Calculated properties

We ran r2SCAN on La$_{5}$Sn$_{2}$Bi$_{2}$ (space group Cmce, no. 64) and found that its color coordinate difference a* − b* is -1.5.

We ran r²SCAN+rVV10 on MnFeAl (space group P6$_{3}$/mmc, no. 194) and found that its color coordinate difference a* − b* is -3.5.

We ran r2SCAN on Co$_{3}$Ni$_{5}$ (space group Cmmm, no. 65) and found that its color coordinate difference a* − b* is 0.7.